- orthorhombic Sn₄IrPt₃La₂ (space group C222, orthorhombic): vdW-DF-cx DOS near EF (about ±0.4 eV) 0.605 states/eV per atom
- trigonal IrGe₄ (space group P3₁21, trigonal), Zn_Ge defect (site 2 of 3), on 1 of 24 sublattice sites: HSE06 DOS near EF (about ±0.4 eV) 0.220 states/eV per atom
- monoclinic Al₂Cu₃CoTi₂ (space group Pm, monoclinic), In_Al defect (5-fold site), 25% In-doped: optB88-vdW DOS near EF (about ±0.4 eV) 0.721 states/eV per atom
- Ru2CoNi2Al5 (space group P4mm), neutral Ni vacancy (14-fold site), 40-atom cell: PBEsol DOS near EF (about ±0.4 eV) 0.466 states/eV per atom
- V3Al (space group Pm-3n): HSE12s DOS near EF (about ±0.4 eV) 1.146 states/eV per atom
- monoclinic HfAgCuP₂ (space group Cm, monoclinic): vdW-DF3-opt2 DOS near EF (about ±0.4 eV) 0.147 states/eV per atom
- monoclinic Cu₉LaSr₂ (space group C2/m, monoclinic): WC DOS near EF (about ±0.4 eV) 0.529 states/eV per atom
- In8N3As5 (space group I-4m2), Se substituting for As (site 1 of 2), 1 in 10: HSE06 DOS near EF (about ±0.4 eV) 0.074 states/eV per atom
- tetragonal GaMnGe (space group P4/nmm, tetragonal), In_Ga defect, on 1 of 8 sublattice sites: HSE06 DOS near EF (about ±0.4 eV) 0.268 states/eV per atom, electron spin polarization in an energy window around EF 0.31 %, net magnetic moment of the simulation cell (spin only) 30.36 μB, largest on-site spin moment 4.039 μB
- monoclinic Ga₂S₂Te (space group C2/m, monoclinic): LDA DOS near EF (about ±0.4 eV) 0.267 states/eV per atom
- CaZr2Pd9 (space group P4/mmm), Ta substituting for Zr, 1 in 4: PBEsol DOS near EF (about ±0.4 eV) 0.358 states/eV per atom
- tetragonal NpS₂ (space group P4/nmm, tetragonal), Sb_S defect (5-fold site), 12.5% Sb-doped: PBEsol DOS near EF (about ±0.4 eV) 2.068 states/eV per atom, electron spin polarization in an energy window around EF 81.64 %, net magnetic moment of the simulation cell (spin only) 12.24 μB, largest on-site spin moment 3.216 μB
- GeSi6C (space group Pmm2): r2SCAN+SOC DOS near EF (about ±0.4 eV) 0.055 states/eV per atom
- YScCu (space group P31m), neutral Y vacancy, 27-atom cell: HISS DOS near EF (about ±0.4 eV) 0.582 states/eV per atom
- cubic Al₄Co₈NbTa₃ (space group Pm3̄m, cubic): LAK DOS near EF (about ±0.4 eV) 0.217 states/eV per atom, electron spin polarization in an energy window around EF 92.68 %, largest on-site spin moment 1.268 μB
- tetragonal Al₄RhIr₃ (space group I4/mmm, tetragonal), Pb_Al defect, on 1 of 16 sublattice sites: PBEsol DOS near EF (about ±0.4 eV) 0.257 states/eV per atom
- ζ′-SnAu₅, Y_Au defect (next to 10 Au and 2 Sn), on 1 of 20 sublattice sites: mBEEF DOS near EF (about ±0.4 eV) 0.308 states/eV per atom
- rhombohedral Al₇CuPt₄ (space group R3m, rhombohedral), Cu_Al× defect (site 1 of 7), 48-atom simulation cell: AM05 DOS near EF (about ±0.4 eV) 0.387 states/eV per atom
- D019 Ir₃W, In_W defect, on 1 of 6 sublattice sites: BLYP DOS near EF (about ±0.4 eV) 0.490 states/eV per atom
- hexagonal GaEuGe (space group P6₃/mmc, hexagonal), Euᵢ× defect, 36-atom simulation cell: PBEsol (remark: doubtful) DOS near EF (about ±0.4 eV) 2.089 states/eV per atom
- hexagonal Pt₂Si₃ (space group P6₃/mmc, hexagonal): mBEEF DOS near EF (about ±0.4 eV) 0.268 states/eV per atom
- tetragonal Ru₂LaSrSi₂ (space group P4mm, tetragonal), Ru_La× defect, 24-atom simulation cell: HSE06 DOS near EF (about ±0.4 eV) 0.516 states/eV per atom
- Pd3Se4 (space group R-3m), P substituting for Se (site 1 of 2), 1 in 16: r²SCAN DOS near EF (about ±0.4 eV) 0.407 states/eV per atom
- rhombohedral LaB₂C (space group R3̄m, rhombohedral): SOGGA DOS near EF (about ±0.4 eV) 0.299 states/eV per atom